{"compound": "InGaZnO4 in a low-density amorphous state at 5.24 g/cm³", "system": "O atom (bonded to 2 In and 2 Zn; 3.73 Å from the defect) at interstitial H (charge -1; as a hydroxyl; nearest metals In at 2.6 Å, In at 2.6 Å, Ga at 2.7 Å, Ga at 2.8 Å and In at 2.8 Å)", "method": "HSE06 on r²SCAN geometries", "remark": "such values missed their lab check; a learned potential made the glass; metals trap two of the electrons, and in HSE06 such forms are almost never as stable as charge +1; the sign means little, as η is near 1", "¹⁷O C_Q [MHz]": 3.44}
{"compound": "a free-standing (-201) film of 6 cation layers cut from β (C2/m) Ga2O3", "system": "indexed on a 12.2 × 3.0 × 5.8 Å cell, 2×1 cell, with 2 HF taken up on each face per 45 Å² cell", "method": "r²SCAN on r²SCAN+rVV10 geometries", "remark": "not checked against measurements; sensitive to the arrangement of H", "abs(E_vac(top face) − E_vac(bottom face)) [eV]": 0.00}
{"compound": "hydroxylated (101) face of α-cristobalite SiO2 with 4.9 OH nm⁻² present as single silanols", "system": "band of the antisymmetric Hf-Cl stretch of Cl bonded to Hf (one mode per cell) at the reacting site before the step O-HfCl3* + NH3 → O-HfCl2(NH2)* + HCl (earlier: HfCl4 binds at O-H and loses Cl as HCl), simulation cell of 1.6 nm²", "method": "r²SCAN+rVV10", "remark": "such values missed their lab check in r2SCAN+rVV10; less sure, as it couples to atoms that were held", "harmonic frequency [1/cm]": 356, "harmonic band position after H → D exchange [1/cm]": 353}
{"compound": "the aqueous cleavage of the Si-O bond of SiF3-OSi(OH)2F (a cluster model of SiO2) by OH⁻", "system": "3 further explicit waters, etchant at 1 mol/L, associative path", "method": "r²SCAN-D4/SMD//B3LYP-D4", "remark": "this method missed its lab check; the change with temperature is unreliable", "log₁₀(k_TST/s⁻¹) per bond (80 °C, [etchant] = 1 M)": 3.8}
{"compound": "GaEt3 adsorbed on bare Rh(111)", "system": "adsorbed as the whole molecule, 1.01 per square nanometre", "method": "r²SCAN+rVV10", "remark": "at best metastable, as a reacted form is lower in r2SCAN+rVV10", "d_min(H_ads-Rh_surf) [angstrom]": 2.04, "largest change in C–H bond distance upon adsorption [angstrom]": 0.032, "largest C-C bond length change upon adsorption [angstrom]": -0.010}
{"compound": "the aqueous cleavage of the Si-Si bond of Si(OSiH3)(SiH3)2-SiH3 (a cluster model of silicon under its native oxide) by F⁻", "system": "3 further explicit waters, etchant at 1 mol/L, associative path", "method": "LC-ωPBE-D3(BJ)/SMD//B3LYP-D4", "remark": "this method missed its lab check", "Gibbs free energy barrier at 25 °C (largest rise from the reactants or any preceding minimum) [kJ/mol]": 108.9, "log₁₀(k_TST/s⁻¹) per bond (25 °C, [etchant] = 1 M)": -6.3}
{"compound": "c-[C(CHCH3)CHCHCHCHCH]* + O* → c-[C(CHCH2)CHCHCHCHCH]* + OH* on Mo(321)", "method": "harmonic transition-state theory on RPBE//rev-vdW-DF2", "log10 k_fwd (s⁻¹ per site, unit coverages) at 200 °C": -0.1, "log10 k_fwd (s⁻¹ per site, unit coverages) at 300 °C": 2.0, "log10 k_fwd (s⁻¹ per site, unit coverages) at 400 °C": 3.6, "log10 of the reverse rate constant in s⁻¹ at 300 °C, per site at unit coverages": 5.2}
{"compound": "product complex of the gas-phase ligand exchange Pt(acac)2 + Al(CH3)3 → Pt(acac)(CH3) + Al(acac)(CH3)2", "system": "singlet; acac: acetylacetonate", "method": "ωB97X-D3(BJ)", "ΔS(298 K, 1 bar) relative to separated reactants [J/(mol K)]": -187.0, "Pt–Al bond length (additional bond between the reactants) [angstrom]": 2.35, "Pt–Al Mayer BO (additional inter-reactant bond)": 0.78, "Pt–C bond length (additional bond between the reactants) [angstrom]": 2.04, "Pt–C Mayer BO (additional inter-reactant bond)": 0.92, "Hirshfeld partial charge summed over the first reactant's atoms [e]": 0.06}
{"compound": "B4 zinc oxide", "system": "Na interstitial, atoms exchanged with reservoirs of the pure elements", "method": "rev-vdW-DF2 with HSE06 band edges", "remark": "a lower state may be missing; not checked against measurements", "defect formation energy at mid-gap [eV]": 0.04, "energetically most favorable charge state, Fermi level halfway between VBM and CBM [e]": 1}
{"compound": "Pd/Si-terminated Fe2P-type Pd2Si(0001) with a flat, clean surface", "system": "cut with its top layer 1.75 Å above the next (Pd/Si) layer, termination variant 1, primitive surface cell", "method": "r²SCAN + Boltzmann transport", "remark": "this method missed its lab check on pure metals", "surface diffuseness 1 − p (0 = fully specular)": 0.055, "one surface's contribution to (ρ − ρ0)d in a thick film [μΩ cm nm]": 2.75, "fraction of drift momentum lost in electron scattering, 1 - p, before relaxation (0 if specular)": 0.093, "dρ/d(1/t) per surface in the thick-film limit for specularity parameter p = 0 [μΩ cm nm]": 49.87}
{"compound": "single gas-phase pair of neutral H and Hf atoms", "system": "head-on approach along the lowest potential curve found, at the stated c.m. energy", "method": "scalar-relativistic r²SCAN", "remark": "not checked against measurements", "minimum approach distance at an energy of 300 eV [angstrom]": 0.365, "minimum approach distance at an energy of 1000 eV [angstrom]": 0.2211, "minimum approach distance at an energy of 3000 eV [angstrom]": 0.1273}
{"compound": "the reaction CHCHO* → HCO* + CH* on Ir(111)", "method": "r²SCAN+rVV10//rev-vdW-DF2", "remark": "the same calculation in rev-vdW-DF2 missed its lab check", "Ea from the adsorbed reactant [eV]": 0.59}
{"compound": "C on Se's site in free-standing monolayer PdSe2 (pentagonal)", "method": "rev-vdW-DF2", "remark": "not checked against measurements", "formation energy when neutral (from graphite and solid Se) [eV]": 3.07}
{"compound": "gas-phase dissociative ionization e⁻ + BF3(NHMe2) → BF2(NHMe2) + F⁺ + 2 e⁻", "method": "r²SCAN-D4//ωB97X-D3(BJ)", "remark": "not checked against measurements", "reaction threshold energy from thermochemistry at 0 K [eV]": 24.71}
{"compound": "(0001) surface of β-Si3N4 with NH2 and NH coverages of 6.0 and 6.0 nm⁻²", "system": "Cl atom (bonded to 3 F, and to N of the surface) of intact adsorbed ClF3, adsorbed at an areal density of 0.67/nm²", "method": "r²SCAN ΔSCF on r²SCAN+rVV10 geometries", "remark": "not checked against measurements; at best metastable, as a reacted form is lower", "Cl 2p3/2 XPS shift due to initial-state effects, relative to Cl with 3 bonded F neighbors in ClF3 vapor [eV]": -2.98}
{"compound": "amorphous multicomponent oxide with In, Ga and Zn cations in a mole ratio of 4:2:3", "system": "Zn atom (bonded to 4 O; 3.52 Å from the defect) at an O vacancy holding one H (charge -1; as H on metal; the missing O was bonded to 2 In and 2 Ga; nearest metals In at 1.5 Å, Zn at 1.7 Å, In at 2.3 Å, Ga at 2.8 Å and Ga at 3.7 Å)", "method": "r2SCAN", "remark": "such values missed their lab check; a learned potential made the glass; metals trap two of the electrons, and in HSE06 such forms are almost never as stable as charge +1", "⁶⁷Zn quadrupolar coupling constant C_Q [MHz]": -21.7, "η (EFG)": 0.80}
{"compound": "OH-terminated amorphous Al2O3 (7.2 OH nm⁻²)", "system": "reaction [C4H9O3P]H* + HfCl4 → [C4H9O3P]HfCl3* + HCl at a full inhibitor layer of butylphosphonic acid (bound by BuPO3H2 + OH* → PC4H10O3* + H2O; 5.4 per nm²), surface cell area 1.11 nm², p = 10 Pa", "method": "transition-state theory on rev-vdW-DF2//r²SCAN+rVV10", "remark": "not checked against measurements; a product has no bond to the surface, and might desorb; from a constrained structure, not a true saddle; one patch of a glass that a learned potential made; other bonds change too; the reference layer relaxed to a lower form; the slab has a lower form; the top may be a constrained point on the way into the layer; with estimated vibrations", "common logarithm of the net per-site reaction rate in s⁻¹ at 150 °C, competition from other reactions ignored": -6.4, "common logarithm of the net per-site reaction rate in s⁻¹ at 250 °C, competition from other reactions ignored": -5.2, "common logarithm of the net per-site reaction rate in s⁻¹ at 350 °C, competition from other reactions ignored": -4.3}
{"compound": "parallel bilayer of H-MoTe2 midway between AbA BcB and AbA CaC stacking", "system": "compressive normal stress of 4 GPa across the layers, letters run bottom to top, capital letters denote anions", "method": "LDA", "remark": "not checked against measurements", "total energy (enthalpy under pressure) referenced to AbA BcB stacking [meV per unit cell]": 68.11, "interlayer distance between facing atomic planes [angstrom]": 3.122}
{"compound": "OH-terminated amorphous HfO2 (6.7 OH nm⁻²)", "system": "reaction O-H* + Hf(NMe2)4 → O-Hf(NMe2)3* + HNMe2 (Hf(NMe2)4 = tetrakis(dimethylamido)hafnium) at a full inhibitor layer of aniline (bound by aniline + OH* → C6H6N* + H2O; 4.2 per nm²), less one molecule per cell,, surface cell area 1.19 nm², p = 10 Pa", "method": "transition-state theory on ωB97M-V//r²SCAN+rVV10", "remark": "not checked against measurements; a surface atom is drawn up, over an unknown barrier; an unconfirmed saddle; one patch of a glass that a learned potential made; with estimated vibrations", "Arrhenius activation energy for reaction from the adsorbed state (250 °C) [eV]": 1.27, "common logarithm of the forward reaction rate coefficient (per second, from the adsorbed state) at 250 °C": -3.0, "decadic logarithm of the reverse reaction rate constant, k in s⁻¹, at 250 °C": 4.6, "lg of the reactive collision probability at the surface at 250 °C": -12.6}
{"compound": "vacancy-compensated Er-doped Pca2₁ ZrO2, Er on 12.5% of cation sites and vacancies on 3.12% of O sites", "system": "at zero stress, single quasirandom Zr28Er4O62 supercell without domain walls, tensor axes: 1 long axis, 3 along P (P = 0 in fluorite)", "method": "r2SCAN", "remark": "not checked against measurements; a more distorted form of the stress-free polar phase is lower", "second-order elastic constant C11 [GPa]": 332, "second-order elastic constant C22 [GPa]": 362, "second-order elastic constant C33 [GPa]": 374, "second-order elastic constant C23 [GPa]": 129, "second-order elastic constant C13 [GPa]": 111, "second-order elastic constant C12 [GPa]": 137}
{"compound": "elementary step TaF5* + AlCl2* → TaF4* + AlCl2F* on Al-terminated Al3Ta(110)", "method": "harmonic transition-state theory on rev-vdW-DF2", "remark": "this method missed its lab check on barriers", "log10 k_fwd (s⁻¹ per site, unit coverages) at 200 °C": 11.9, "log10 k_fwd (s⁻¹ per site, unit coverages) at 300 °C": 12.0, "log10 k_fwd (s⁻¹ per site, unit coverages) at 400 °C": 12.1, "log10 of the reverse rate constant in s⁻¹ at 300 °C, per site at unit coverages": 4.3}
{"compound": "solid V(NMe2)4", "system": "molecular crystal, space group P-1, 4 formula units per primitive cell", "method": "r²SCAN+rVV10//rev-vdW-DF2", "remark": "the same calculation in rev-vdW-DF2 missed its lab check on differences between like compounds; melting and decomposition are ignored", "decadic logarithm of the saturation pressure p_sat in Pa at 0 °C": -0.8, "decadic logarithm of the saturation pressure p_sat in Pa at 25 °C": 0.7, "decadic logarithm of the saturation pressure p_sat in Pa at 50 °C": 1.9, "decadic logarithm of the saturation pressure p_sat in Pa at 100 °C": 3.8, "T_subl at p_sat = 1 Torr [K]": 329}
{"compound": "TiO2 in the rutile structure", "system": "(100) film strained 25% of the way to the lattice of SnO2, space group Pnn2, the ideal rutile cell's axes", "method": "PBEsol on r²SCAN+rVV10 geometries", "remark": "not checked against measurements", "average titanium Born charge along a [e]": 6.22, "mean Ti BEC along b [e]": 6.46, "mean titanium Born dynamical charge along c [e]": 7.43, "average oxygen Born charge along a [e]": -3.11, "mean O BEC along b [e]": -3.23, "mean oxygen Born dynamical charge along c [e]": -3.72}
{"compound": "wurtzite aluminum nitride", "space_group": "P63mc", "system": "Ta substituting for Al, defect conc. 1E20/cm³, zero charge, 2 unpaired e⁻, directional avg.", "method": "PBEsol (partly with r²SCAN force constants) + T-matrix and Boltzmann transport", "remark": "the same calculation in r2SCAN missed its lab check; leaves out scattering by the defect's spin or reorientation", "lattice thermal conductivity κL at 200 K [W m-1 K-1]": 117, "lattice thermal conductivity κL at 400 K [W m-1 K-1]": 79.4, "lattice thermal conductivity κL at 600 K [W m-1 K-1]": 60.0}
{"compound": "bare Cu(111) slab", "system": "reaction RuO4 → RuO3* + O* at a full inhibitor layer of HCOOH (bound by HCOOH → CHO2* + ½ H2; 6.7 per nm²), surface cell area 1.48 nm², p = 10 Pa", "method": "transition-state theory on optB88-vdW//r²SCAN+rVV10", "remark": "not checked against measurements; a surface atom is drawn up, over an unknown barrier; an unconfirmed saddle; the inhibitors move aside, over an unknown barrier; with estimated vibrations", "common logarithm of the forward reaction rate coefficient (per second, from the adsorbed state) at 250 °C": 2.9}
{"compound": "YF3(010)", "system": "reaction Y* + F* + SiI4(g) → YI* + SiFI3(g) at a top Y atom (originally bonded to 8 F), 1.66 nm² cell", "method": "r²SCAN+rVV10", "remark": "not checked against measurements", "ΔE of ligand uptake [eV]": -0.41}
{"compound": "cuprite (cuprous oxide)", "system": "Au substituting for Cu", "method": "DD-RSH-CAM", "d_min(Au–O), q = 0 [angstrom]": 2.01, "off-centre displacement of the Au atom at charge 0 [angstrom]": 0.00}
{"compound": "Cu2O(100) with 5.6 bridging OH per nm² (a model of copper's native oxide) versus amorphous SiO2 with 4.1 OH per nm²", "system": "initial uptake of tricarbonyl(trimethylenemethane)ruthenium after the inhibitor (dimethylamino)trimethylsilane (100 Pa; a layer with a one-molecule gap in each cell wherever it stays), precursor at 10 Pa", "method": "transition-state theory on HSE06-D3(BJ)//r²SCAN+rVV10 (no better than guessing on published processes)", "remark": "r2SCAN+rVV10 missed its lab check on sticking probabilities; first steps on ideal surfaces, not a film's selectivity; one patch of a glass that a learned potential made; the limits are for a further step that takes 1 s or no time; the reference surface relaxed to a lower form; the slab has a lower form; this approach missed its lab check on selectivity; uptake on SiO2 is rough; uptake on oxidised Cu may be too low", "lower limit of the base-10 logarithm of the rate of uptake on oxidised Cu relative to that on SiO2 at 150 °C": -0.5, "lower limit of the base-10 logarithm of the rate of uptake on oxidised Cu relative to that on SiO2 at 250 °C": -2.8, "upper limit of log10 of the uptake rate on oxidised Cu over that on SiO2 at 150 °C": 6.3, "upper limit of log10 of the uptake rate on oxidised Cu over that on SiO2 at 250 °C": 6.6}
{"compound": "Al(CH3)Cl* → Al(CH3)* + Cl* on Al/Ni-terminated NiAl(110)", "method": "r²SCAN+rVV10//rev-vdW-DF2", "remark": "this method puts whole depositions too far uphill", "energy change of the surface reaction, each species adsorbed on its own [eV]": 0.31}
{"compound": "bare TiN(100)", "system": "C atom (in C5H5; bonded to H and 2 C; one of 3 alike) of the adsorbed product of the step RuCp2 → Ru(C5H5)* + C5H5*, coverage 0.86 per nm²", "method": "r²SCAN on r²SCAN+rVV10 geometries", "remark": "the product may have lower forms", "ground-state q_Bader(C) [e]": -0.07, "Bader charge of C with the core hole (hole charge included) [e]": -1.26, "ΔN_Bader of the adsorbate (core-hole state minus ground state, overestimates charge transfer)": 0.55}
{"compound": "bixbyite indium oxide", "system": "Pd substituting for In, most stable configuration of each charge state", "method": "DD-r²SCAN", "remark": "the supercell may bias an open shell's anisotropy; not checked against measurements", "biaxial strain coefficient of the defect formation energy ((001) plane, tensile positive), lowest value over all orientations, charge state 0 [meV/%]": 4, "maximum dE_f/dε over defect orientations for biaxial tensile strain in the (001) plane, charge state 0 [meV/%]": 61, "minimum ∂E_form/∂ε over orientations, uniaxial tension along [110] with lateral relaxation, charge state 0 [meV/%]": -9, "strain derivative of the defect formation energy for uniaxial stress along [110] (tensile strain positive), charge state 0, maximum over defect orientations [meV/%]": 48}
{"compound": "hexafluorobutadiene adsorbed on bare W(110)", "system": "coverage 0.88 per nm², reacted: split into 3 × F (on W) and C4F3 (on W), 3 C-F bonds opened", "method": "rev-vdW-DF2", "remark": "the same calculation in r2SCAN+rVV10 missed its lab check; other products may be lower", "adsorption energy with surface reaction, referenced to the gas-phase molecule (exothermic negative) [eV]": -8.52}